DFT results

We ran HSE06 on a neutral Co vacancy (V$_\text{Co}$) in Fe$_{4}$Co in I4/m (periodic cell with 25 atoms) and found that its net spin magnetic moment per cell is 65.69 μ_B and its largest on-site spin moment is 3.138 μ_B.

We ran HSEsol on a neutral H interstitial in Al2PAs in P3m1 (36-atom cell) (remark: doubtful) and found that its net spin magnetic moment per cell is 1 μ_B.

When a neutral Hf vacancy (V$_\text{Hf}$) (site 1 of 2) in Hf$_{2}$TiGeO$_{8}$ in Cm (periodic cell with 36 atoms) is calculated with SCAN (remark: doubtful: the moment doesn't fit the electron count, so bands are partly filled on this k-mesh), the net spin magnetic moment per cell is 2.661 μ_B and the largest on-site spin moment is 0.527 μ_B.

We ran PBEsol on In substituting for W (next to 6 S) in W2S3Te in P-3m1 (25% In) (remark: doubtful) and found that its net spin magnetic moment per cell is 0.142 μ_B and its largest on-site spin moment is 0.036 μ_B.

When a neutral Al-site vacancy (VAl) (site 3 of 4) in Al$_4$GaInN$_6$ in P3m1 (36-atom supercell) is calculated with PBE (remark: doubtful: the moment doesn't fit the electron count, so bands are partly filled on this k-mesh), the net spin magnetic moment per cell is 1.894 μ_B and the largest on-site spin moment is 0.432 μ_B.

When a N substitutional on O (N$_\text{O}$) (next to 1 Hf and 1 Zr) in Ba$_{2}$HfZrO$_{6}$ in P4/mmm (16.7% N doping) is calculated with SCAN, the net spin magnetic moment per cell is 1 μ_B and the largest on-site spin moment is 0.593 μ_B.

We ran PBEsol+D3(BJ) on Cd substituting for In in a sheet of InGaO2 (11.1% Cd) (remark: doubtful: the moment doesn't fit the electron count, so bands are partly filled on this k-mesh) and found that its net spin magnetic moment per cell is 0.500 μ_B and its largest on-site spin moment is 0.093 μ_B.

When a neutral O self-interstitial (O$_\text{i}$) in Mn$_{2}$NiO$_{3}$ in P$\bar{3}$m1 (periodic cell with 48 atoms) is calculated with r²SCAN+rVV10, the net spin magnetic moment per cell is 2 μ_B and the largest on-site spin moment is 4.064 μ_B.

When Sb substituting for Si (site 2 of 4) in Si6CGe5 in Pmm2 (1 in 12) is calculated with PBE (remark: doubtful), the net spin magnetic moment per cell is 0.476 μ_B and the largest on-site spin moment is 0.047 μ_B.

When Bi substituting for Sn (4-fold site) in spinel Sn3N4 in Fd-3m (1 in 12) is calculated with HSEsol (remark: doubtful), the net spin magnetic moment per cell is 0.001 μ_B and the largest on-site spin moment is 0.000 μ_B.

We ran r2SCAN on a neutral Cl vacancy in K2O6BrCl in R3m (70-atom cell) and found that its net spin magnetic moment per cell is 1 μ_B and its largest on-site spin moment is 0.298 μ_B.

We ran PBE on a Ta substitutional on W (Ta$_\text{W}$) (next to 3 S and 3 Se) in WMoSSe$_{3}$ in P3m1 (substitution level 1/6) (remark: doubtful) and found that its net spin magnetic moment per cell is 0.000 μ_B and its largest on-site spin moment is 0.000 μ_B.

When a Ga substitutional on Ge (Ga$_\text{Ge}$) in GeSiO$_{4}$ in I$\bar{4}$ (substitution level 1/5) is calculated with BLYP+D3(BJ), the net spin magnetic moment per cell is 1 μ_B and the largest on-site spin moment is 0.173 μ_B.

When a Si substitutional on Al (Si$_\text{Al}$) (site 6 of 7) in Al$_{7}$As$_{4}$Sb$_{3}$ in R3m (substitution level 1/21) is calculated with PBEsol (remark: doubtful), the net spin magnetic moment per cell is 0.375 μ_B and the largest on-site spin moment is 0.048 μ_B.

When a neutral Bi vacancy in Na3BiSe4 in I-43m (32-atom cell) is calculated with LDA (remark: doubtful), the net spin magnetic moment per cell is 0.000 μ_B and the largest on-site spin moment is 0.000 μ_B.

We ran LDA on a Ga substitutional on Sn (Ga$_\text{Sn}$) (site 2 of 2) in ZrTiSn$_{2}$S$_{8}$ in P3m1 (substitution level 1/6) (remark: doubtful: the moment doesn't fit the electron count, so bands are partly filled on this k-mesh) and found that its net spin magnetic moment per cell is 0.736 μ_B and its largest on-site spin moment is 0.100 μ_B.